{"formula": "Au2ZnGa2", "sg": "P63/mmc", "xc": "r2SCAN meta-GGA", "net magnetic moment [μB/atom]": 0.00}
{"formula": "PdSnSe2", "sg": "R-3m", "xc": "r2SCAN+rVV10", "formation energy [eV/atom]": -0.34}
{"formula": "NaZn2InTe4 (sodium zinc indium telluride)", "sg": "I-4", "xc": "HSE06 hybrid DFT", "formation energy [eV/atom]": -0.63}
{"formula": "Na5Zr2F13", "sg": "C2/m", "xc": "r2SCAN, harmonic", "top of the phonon spectrum by r2SCAN [cm⁻¹]": 599, "lowest phonon among the waves that double the cell (negative if imaginary) by r2SCAN [cm⁻¹]": 26, "ratio of the lowest phonon gap's upper edge to its lower (1 if there is no gap) by r2SCAN": 1, "harmonic heat capacity per volume at 298 K by r2SCAN [MJ/(m³·K)]": 2.699}
{"formula": "half-Heusler LaPdBi", "xc": "Boltzmann equation in r2SCAN", "share of the lattice thermal conductivity that is tunnelling between modes at 300 K by the Boltzmann equation in r2SCAN [%]": 2.00, "ratio of the best direction's lattice thermal conductivity to the worst's at 300 K by the Boltzmann equation in r2SCAN": 1.00, "lattice thermal conductivity in its worst direction at 300 K by the Boltzmann equation in r2SCAN [W/(m K)]": 2.67, "mean width of the phonons, as a share of their frequency, at 300 K by the Boltzmann equation in r2SCAN [%]": 1.30, "mean lattice thermal conductivity in r2SCAN at 300 K [W/(m K)]": 2.7}
{"formula": "BiMoO4 (bismuth molybdenum oxide)", "sg": "Cmcm", "xc": "HSE06 with spin-orbit coupling", "topological band gap by HSE06 [eV]": 0.00}
{"formula": "NaMn3I8 (sodium manganese iodide)", "sg": "R-3m", "xc": "HSE06 hybrid DFT", "computed band gap [eV]": 0.00}
{"formula": "intermetallic Zr6CuBi2", "sg": "P-62m", "xc": "r2SCAN, for the best-conducting or the mean polarisation", "remark": "above a zero of ε1 at 0.82 eV that is too damped to count", "energy of the lowest plasmon for the best-conducting or the mean polarisation [eV]": 16.45}
{"formula": "CeZr7O16", "sg": "P-4m2", "xc": "r2SCAN meta-GGA", "lattice thermal conductivity along a at 300 K by the Boltzmann equation in r2SCAN [W/(m K)]": 2.88, "lattice thermal conductivity along b at 300 K by the Boltzmann equation in r2SCAN [W/(m K)]": 2.88, "lattice thermal conductivity along c at 300 K by the Boltzmann equation in r2SCAN [W/(m K)]": 2.72, "free path beyond which half of the heat is carried at 300 K by the Boltzmann equation in r2SCAN [nm]": 4.1, "mean lattice thermal conductivity with one isotope of each element at 300 K by the Boltzmann equation in r2SCAN [W/(m K)]": 2.84, "share of the heat-carrying phonons' scattering that is by four-phonon collisions at 300 K by the Boltzmann equation in r2SCAN [%]": 11.5}
{"formula": "intermetallic ScPb3", "sg": "Pm-3m", "xc": "r2SCAN meta-GGA", "net magnetic moment [μB/atom]": 0.00}
{"formula": "intermetallic La7Rh5", "sg": "C2/m", "xc": "linear response in r2SCAN", "electron-phonon coupling λ": 0.57}
{"formula": "MgZr5Ru6", "sg": "P-3m1", "case": "(10-13) surface", "xc": "r2SCAN meta-GGA", "work function [eV]": 3.34}
{"formula": "Sm2Pd4Ga3", "sg": "C2/m", "xc": "r2SCAN meta-GGA", "volume [Å³/atom]": 18.4}
{"formula": "SrPdTeO6", "sg": "P-31c", "xc": "HSE06 hybrid DFT", "computed band gap [eV]": 3.58}
{"formula": "intermetallic LaAg2Al3", "sg": "P6/mmm", "xc": "r2SCAN meta-GGA", "density [g/cm³]": 6.07, "energy above competing phases [meV/atom]": -14, "cohesive energy [eV/atom]": 3.82, "states at Fermi level [per eV per atom]": 0.29}
{"formula": "half-Heusler ErNiBi", "xc": "r2SCAN+rVV10", "volume [Å³/atom]": 21.4}
{"formula": "intermetallic BaRhCu2", "sg": "R3m", "xc": "isotropic Eliashberg theory in r2SCAN", "superconducting temperature by isotropic Eliashberg theory in r2SCAN [K]": 0.0}
{"formula": "intermetallic Ag5AuCd4", "sg": "P-1", "xc": "r2SCAN with the coupling to phonons", "Sommerfeld coefficient γ in r2SCAN [mJ/(mol K²)]": 8.21}
{"formula": "TiMoAs2", "sg": "P-3m1", "case": "(10-10) surface", "xc": "r2SCAN meta-GGA", "work function [eV]": 4.54}
{"formula": "Ca3VN3 (calcium vanadium nitride)", "sg": "Cmcm", "xc": "HSE06 hybrid DFT", "lattice thermal conductivity along a at 300 K by the Boltzmann equation in HSE06 [W/(m K)]": 6.21, "lattice thermal conductivity along b at 300 K by the Boltzmann equation in HSE06 [W/(m K)]": 7.67, "lattice thermal conductivity along c at 300 K by the Boltzmann equation in HSE06 [W/(m K)]": 9.09, "free path beyond which half of the heat is carried at 300 K by the Boltzmann equation in HSE06 [nm]": 32.6, "mean lattice thermal conductivity with one isotope of each element at 300 K by the Boltzmann equation in HSE06 [W/(m K)]": 7.73, "share of the heat-carrying phonons' scattering that is by four-phonon collisions at 300 K by the Boltzmann equation in HSE06 [%]": 11.3}
{"formula": "TlEr3Te2", "sg": "Immm", "xc": "r2SCAN+rVV10", "free path beyond which half of the heat is carried at 300 K by the Boltzmann equation in r2SCAN [nm]": 37.3, "share of the heat-carrying phonons' scattering that is by four-phonon collisions at 300 K by the Boltzmann equation in r2SCAN [%]": 11.5}
{"formula": "K2GeF6", "sg": "P-3m1", "xc": "HSE06 hybrid DFT", "computed least direct gap [eV]": 8.76}
{"formula": "Zr3Ni3Sb4", "sg": "I-43d", "xc": "r2SCAN+rVV10", "formation energy [eV/atom]": -0.74}
{"formula": "intermetallic Ti4V3", "sg": "P2_1/m", "case": "(32-2) facet", "xc": "r2SCAN meta-GGA", "surface energy [J/m2]": 1.99}
{"formula": "Cu2NiO3 (copper nickel oxide)", "sg": "Pmmn", "xc": "a learned potential, Reuss's bound at 300 K, on a structure that the potential relaxed and DFT didn't", "Reuss bulk modulus at 300 K by a learned potential [GPa]": 114.1}
{"formula": "ScZrTi2As2 (scandium zirconium titanium arsenide)", "sg": "I4mm", "xc": "r2SCAN meta-GGA", "formation energy [eV/atom]": -1.11}
{"formula": "Ba2SiTe4", "sg": "P21/m", "xc": "r2SCAN, harmonic", "lowest optical phonon at Γ (negative if imaginary) by r2SCAN [cm⁻¹]": -13, "highest phonon at Γ without the LO shift by r2SCAN [cm⁻¹]": 361, "lowest phonon among the waves that double the cell (negative if imaginary) by r2SCAN [cm⁻¹]": -4, "most imaginary phonon (negative, or 0 if there is none) by r2SCAN [cm⁻¹]": -13, "top of the phonon spectrum by r2SCAN [cm⁻¹]": 370}
{"formula": "Sc3GaO6 (scandium gallium oxide)", "sg": "Ia-3", "xc": "r2SCAN+U", "volume [Å³/atom]": 11.4}
{"formula": "GdSbTe3", "sg": "R3m", "xc": "r2SCAN+rVV10", "remark": "the magnetic order is undecided", "largest atomic moment [μB]": 7.04, "magnetisation [T]": 0.00, "lead of parallel spins over the best other order [meV per magnetic atom]": -1}
{"formula": "CaI2 (calcium iodide)", "sg": "P-3m1", "xc": "AMSET without the carriers' screening of phonons (r2SCAN's bands fitted to HSE06's, with spin-orbit coupling)", "share of polar phonons in the pure crystal's scattering of holes at 600 K [%]": 96, "ratio of the best axis's peak power factor with holes at 600 K by AMSET to the worst axis's at that doping": 1.9, "peak power factor with holes at 600 K by AMSET along the best axis [μW/(cm K²)]": 4.2, "conductivity with 10¹⁹ holes per cm³ at 600 K by AMSET [S/cm]": 8, "mobility with 10¹⁹ holes per cm³ at 600 K by AMSET [cm²/(V s)]": 5}
{"formula": "Sn2SeS", "sg": "Pmc2_1", "xc": "AMSET without the carriers' screening of phonons (r2SCAN's bands fitted to HSE06's, with spin-orbit coupling)", "mobility of holes at 600 K by AMSET [cm²/(V s)]": 44, "Seebeck coefficient with 10¹⁹ holes per cm³ at 600 K by AMSET [μV/K]": 268, "mobility of holes at 600 K by AMSET along the second-best axis [cm²/(V s)]": 42, "rate at which polar phonons scatter holes in the pure crystal at 600 K [per ps]": 97.3, "share of polar phonons in the pure crystal's scattering of holes at 600 K [%]": 92, "conductivity with 10¹⁹ holes per cm³ at 600 K by AMSET [S/cm]": 65}
{"formula": "wurtsalt ZnZrN2", "xc": "G0W0 from r2SCAN (with r2SCAN's spin-orbit coupling added)", "computed least direct gap by G0W0 with spin-orbit coupling [eV]": 3.82, "computed excess of the least direct gap over the band gap by G0W0 with spin-orbit coupling [eV]": 0.69}